Computed values

With PBEsol on HSE06 geometries, we obtain for F on O's site next to P on Si's site in Si2N2O (Cmc21) (charge -1, spin 1/2, about C1 symmetry, nucleus: Si with 1 O at 1.63 Å and 3 N at 1.70 to 1.73 Å, 4.7 Å from the atom with the most spin) (remark: this charge is never the stable one) a N↑ − N↓ in the atom's Voronoi cell of 0.012 electrons.

With LDA on r2SCAN+rVV10 geometries, we obtain for a short-circuited NbN(001)/Hf₀.₅Zr₀.₅O₂(001)/NbN(001) heterostructure with Hf₀.₅Zr₀.₅O₂ in the polar orthorhombic phase (Pca2_1) (8-cation-layer ordered-alloy film, NaCl-type NbN coherently strained to it, single domain, atomically abrupt interfaces, cubic fluorite as the polarization reference) (remark: not checked against measurements; the electrode is strained by up to 6.6%; the film became distorted at an interface) an Ez in the film (+z along the out-of-plane polarization) of -6.1 MV/cm.

Calculations on a Zn atom (bonded to 4 O; to 3 O without the defect; 2.38 Å from the defect) at interstitial H (charge -1; as a hydroxyl; nearest metals Zn at 2.4 Å, Zn at 2.5 Å, In at 2.6 Å, Ga at 2.9 Å and Ga at 3.3 Å) in a-InGaZnO (In:Ga:Zn = 2:3:1) with HSE06 on r2SCAN geometries (remark: such values missed their lab check; a learned potential made the glass; metals trap two of the electrons, and in HSE06 such forms are almost never as stable as charge +1; includes a lasting rearrangement of the glass) yield a C_Q(⁶⁷Zn) of 29.0 MHz.

Calculations on a Mg–P defect pair (Mg_{Si}–P_{Si}) in alpha-quartz silica (P3₂21) (spin-polarized, total moment 1 μB at charge state +2 and 0 μB at charge state +1) with HISS (remark: it has rearranged away from the named sites; this method missed its lab check) yield a (+/2+) CTL above the VBM of 1.28 eV and a (+/2+) CTL below the CBM of 7.70 eV.

With PBEsol, we obtain for a 4-atom Zn cluster on TiN(111), with a full layer of F in the places of the next N (unreacted with the surface) (remark: the same calculation in r2SCAN+rVV10 missed its lab check; an idealized termination) a flat-lying to heaped or upright conversion energy of -0.70 eV.

With ωB97M-V//r2SCAN+rVV10, we obtain for Cl2 adsorbed on bare bixbyite Y2O3(111) (coverage 0.52 per nm², intact) (remark: not checked against measurements; at best metastable, as a reacted form is lower in r2SCAN+rVV10) an electronic adsorption energy ΔE_ads, exothermic negative of -0.54 eV.

With PBEsol on HSE06 geometries, we obtain for a Cl–Sr defect pair (Cl_{O}–Sr_{Zr}) in monoclinic zirconia (P2₁/c) (charge -2, spin 1/2, on the O site with 3 Zr at a mean 2.09 Å, about C1 symmetry, nucleus: Zr with 6 O at 2.03 to 2.30 Å and 1 Cl at 2.49 Å, with the most spin) (remark: not checked against measurements) a ⁹¹Zr quadrupole coupling constant CQ of 38.3 MHz.

With HSE06 on r2SCAN geometries, we obtain for an O atom (bonded to 2 In, 1 Ga and 1 Zn at 1.87 to 2.43 Å) in a-InGaZnO (In:Ga:Zn = 2:1:3) (quenched sample no. 6, free of defects) (remark: such values missed their lab check; a learned potential made the glass) an oxygen-17 quadrupolar coupling C_Q of -3.36 MHz.

Calculations on the O atom (of those within 4 Å) whose 1s level changes most at an O vacancy (charge 0) in amorphous Ga-Zn oxide (Ga:Zn = 1:5) with HSE06 on r2SCAN geometries (remark: such values missed their lab check; a learned potential made the glass; some sites include a lasting rearrangement of the glass) yield a ¹⁷O quadrupole coupling constant magnitude C_Q averaged over the 3 sites where the ¹⁷O bonds to 3 Zn of 4.25 MHz and a ¹⁷O quadrupole coupling constant magnitude C_Q averaged over the 9 sites where the ¹⁷O bonds to 4 Zn of 2.83 MHz.

Calculations on an unsupported (101̄1) film with a thickness of 1.05 nm, made of rhenium (P6₃/mmc) (10 atomic layers thick, outermost Re layer on each side 0.35 Å from the subsurface layer before relaxation) with RPBE on rescaled r2SCAN geometries (remark: this method missed its lab check on elements' work functions) yield a work function of 4.79 eV.

Calculations on a Zn atom (bonded to 5 O; 3.45 Å from the defect) at interstitial H (charge -1; as H on metal; nearest metals Ga at 1.5 Å, Ga at 2.6 Å, Ga at 2.8 Å, Ga at 3.4 Å and Zn at 3.4 Å) in a-InGaZnO (In:Ga:Zn = 1:2:1) with r2SCAN (remark: such values missed their lab check; a learned potential made the glass; usually not the lowest form at this charge; includes a lasting rearrangement of the glass) yield a C_Q(⁶⁷Zn) of 24.5 MHz and an asymmetry parameter of the nuclear quadrupole interaction of 0.49.

Calculations on rs-GaN with 12.5 cation% Be and 12.5 cation% Ti (stress-free, Ga₃₆Be₆Ti₆N₄₈ SQS supercell, one configuration) with r2SCAN+rVV10 yield a N effective coordination number of 4.9 and a mean N bond length of 2.029 angstrom.